First-principles data

When SrPdAuSi2 in #119 (+2.4% axial strain along [110] at fixed cross-section) is calculated with r²SCAN, the wavenumber of the lowest-lying optical phonon at the Brillouin zone centre (negative if imaginary) is 47.97 cm-1.
When HfPbGe2O8 in #12 is calculated with r²SCAN, the wavenumber of the lowest-lying optical phonon at the Brillouin zone centre (negative if imaginary) is 71.88 cm-1, the mean phonon thermal conductivity κph at a temperature of 300 K is 13.37 W m-1 K-1 and the average lattice thermal conductivity of the isotopically pure crystal at 300 K is 13.46 W m-1 K-1.
When CuNb2Sb3 in #115 is calculated with PET-OMat-S (machine-learned potential), the wavenumber of the lowest-lying optical phonon at the Brillouin zone centre (negative if imaginary) is 92.06 cm-1.
When orthorhombic LaYO3 in Pnma (at 3 GPa) is calculated with r²SCAN, the wavenumber of the lowest-lying optical phonon at the Brillouin zone centre (negative if imaginary) is 70.15 cm-1, the ⟨ε∞⟩ is 4.263 and the long-wavelength refractive index n∞ averaged over polarisation directions is 2.065.
When TiTa2SiC4 in #156 is calculated with HSEsol, the wavenumber of the lowest-lying optical phonon at the Brillouin zone centre (negative if imaginary) is 66.09 cm-1.
We ran r²SCAN on K5AuBr4 in #12 (using the K5AuCl4 cell parameters) and found that its wavenumber of the lowest-lying optical phonon at the Brillouin zone centre (negative if imaginary) is 40.23 cm-1, its ⟨ε∞⟩ is 2.861 and its long-wavelength refractive index n∞ averaged over polarisation directions is 1.692.
We ran PET-MAD-S 1.6 (machine-learned potential) on In2AlGaS4 in I-42m and found that its wavenumber of the lowest-lying optical phonon at the Brillouin zone centre (negative if imaginary) is -54.66 cm-1.
We ran EAM (force field) on MgPd5 in Cmmm (at 4.5 GPa) and found that its wavenumber of the lowest-lying optical phonon at the Brillouin zone centre (negative if imaginary) is 116.8 cm-1.
We ran HISS+SOC on BeGaAlTe4 in #82 (ε_biax = -0.8% in the (001) plane) and found that its wavenumber of the lowest-lying optical phonon at the Brillouin zone centre (negative if imaginary) is 74.84 cm-1.
When LiGeP in #160 is calculated with PET-OMat-S (machine-learned potential), the wavenumber of the lowest-lying optical phonon at the Brillouin zone centre (negative if imaginary) is 175.7 cm-1, the mean phonon thermal conductivity κph at a temperature of 300 K is 3.945 W m-1 K-1, the κL (⊥ c, 300 K) is 5.055 W m-1 K-1, the phonon thermal conductivity along the c-axis at 300 K is 1.726 W m-1 K-1 and the average lattice thermal conductivity of the isotopically pure crystal at 300 K is 4.037 W m-1 K-1.
When InGaSTe in #164 is calculated with PBEsol+D3, the wavenumber of the lowest-lying optical phonon at the Brillouin zone centre (negative if imaginary) is 23.21 cm-1.
When monoclinic Ag2CO3 (ε_biax = -1.5% in the (010) plane) is calculated with HSE06 (remark: doubtful: it relaxed to a cell whose proportions differ from the given one's by over 8%), the wavenumber of the lowest-lying optical phonon at the Brillouin zone centre (negative if imaginary) is 20.77 cm-1.
We ran rev-vdW-DF2 on TiSTe in P63mc and found that its wavenumber of the lowest-lying optical phonon at the Brillouin zone centre (negative if imaginary) is 20.00 cm-1.
We ran MACE-MPA-0 (machine-learned potential) on Ti3Mo3Al2 in Pmm2 and found that its wavenumber of the lowest-lying optical phonon at the Brillouin zone centre (negative if imaginary) is 129.5 cm-1.
When ZrPt5 in #65 is calculated with PBEsol, the wavenumber of the lowest-lying optical phonon at the Brillouin zone centre (negative if imaginary) is 95.10 cm-1.
We ran HSE06 on Hf4N in #221 ([001] axis strained uniaxially by -1.5%) and found that its wavenumber of the lowest-lying optical phonon at the Brillouin zone centre (negative if imaginary) is 82.63 cm-1.